Calculated properties

crystal, system, theory, remark, ΔEB(Ru 3d5/2) relative to the substrate line [eV], Ru 3d5/2 initial-state shift vs. the substrate line [eV], Ru 3d5/2 core-level shift from the substrate line (final-state part only) [eV]
pristine RuAl (110) facet, "surface Ru atom (bonded to 6 Al and 4 Ru, and to Si and Cl of the adsorbate; 0.2 Å above the adsorbate-free surface's top heavy atom) beside reacted SiHCl3 (split into Cl2Si (on Ru), H (on Ru) and Cl (on Al and Ru)), adsorbed at an areal density of 1.00/nm²", r2SCAN ΔSCF on r2SCAN+rVV10 geometries, "its lab check passed, but had no case like this; other products may be lower", 0.31, 0.32, -0.01